compound; space group; functional; imaginary part of the interband dielectric function at 0.5 eV; imaginary part of the interband dielectric function at 0.75 eV; imaginary part of the interband dielectric function at 1 eV; imaginary part of the interband dielectric function at 1.25 eV; imaginary part of the interband dielectric function at 1.5 eV; imaginary part of the interband dielectric function at 2 eV
NiPdTaTe3; #11; r2SCAN+rVV10; 27; 15; 12; 11; 9.4; 12